DFT results

Calculations on the (100) surface plane of Ir$_{3}$Sr$_{2}$O$_{8}$ (C2/m, monoclinic) with r2SCAN meta-GGA yield an ionization potential of 2.0 eV.